First-principles data

Q: What does r2SCAN, under hydrostatic pressure give for BeIn2S4 (I-42m, no. 121)?
A: The bulk modulus from hydrostatic compression is 48 GPa.